{"compound": "OH-terminated α-cristobalite SiO2(101) with 4.9 single Si-OH groups per nm²", "system": "band of the antisymmetric C-H stretch of CH3 bonded to C (6 modes per cell) at the reacting site after the step O-HfCl3* + tBuOH → O-HfCl2(OtBu)* + HCl (earlier: HfCl4 binds at O-H and loses Cl as HCl), computational cell 1.6 nm² in area", "method": "GGA-PBEsol", "remark": "the product may have lower forms", "d_avg of the bonds involved in the stretching mode [angstrom]": 1.104}